First-principles data

According to GGA-PBEsol, rutile RuO2 (ε_biax = -0.75% in the (001) plane) (remark: without LO-TO splitting) has a highest-frequency Γ mode without LO–TO splitting of 734 cm-1. In the lab, unstrained RuO2 (rutile, P42/mnm) shows a highest zone-centre phonon of 716 cm⁻¹ (single crystal, B2g, highest of Raman-active modes only, Raman scattering). According to GGA-PBEsol, CdInPSe [No. 160] has a compression modulus of 59 GPa. According to r2SCAN meta-GGA, In2Ga3As4Sb [No. 160] has a density of 5.434 g/cm³, an avg. NN distance r_NN of 2.522 Å, an a-axis lattice constant of 4.203 Å, a lattice constant c of 51.56 Å and an average nearest-neighbor distance at the 4-coordinate As site of 2.566 Å. At the HSE06 hybrid DFT level, Ge3Si2 [I41/amd] shows a V/N of 21.7 Å³ per atom.